1. ScGaN2 (P3m1), -4.5% uniaxial strain along [1-100], other dimensions held: DFT-r2SCAN mean nearest-neighbour distance 1.958 Å, d$_{min}$(Ga–first shell) 1.926 Å, longest Ga–X distance (X = first-shell neighbor) 1.992 Å